gas-phase reaction Fe(CO)4(PMe3) → Fe(CO)3(PMe3) + CO by a collision-limit estimate on r²SCAN-D4//PBE0-D3(BJ) (remark: not checked against measurements; a ground state's spin is unsure) => upper bound on log10(k∞/s⁻¹) at 200 °C -2.9, upper bound on log10(k∞/s⁻¹) at 300 °C 1.1, upper bound on log10(k∞/s⁻¹) at 400 °C 3.9
gas-phase reaction [Mg(Me-amd)2]2 → 2 Mg(Me-amd)2, Me-amd: N,N'-dimethylacetamidinato by a collision-limit estimate on ωB97M-V//PBE0-D3(BJ) (remark: not checked against measurements) => upper bound on log10(k∞/s⁻¹) at 200 °C 5.8, upper bound on log10(k∞/s⁻¹) at 300 °C 8.4, upper bound on log10(k∞/s⁻¹) at 400 °C 10.2
gas-phase reaction FeF2 → FeF + F by a collision-limit estimate on CCSD(T)//PBE0-D3(BJ) (remark: not checked against measurements; a ground state's spin is unsure) => upper bound on log10(k∞/s⁻¹) at 200 °C -44.7, upper bound on log10(k∞/s⁻¹) at 300 °C -34.0, upper bound on log10(k∞/s⁻¹) at 400 °C -26.5
the gas-phase reaction Mn(hfac)2 → Mn(hfac) + hfac, hfac: hexafluoroacetylacetonato by a collision-limit estimate on PBE0-D3(BJ) (remark: not checked against measurements) => upper bound on log10(k∞/s⁻¹) at 200 °C -29.7, upper bound on log10(k∞/s⁻¹) at 300 °C -20.8, upper bound on log10(k∞/s⁻¹) at 400 °C -14.5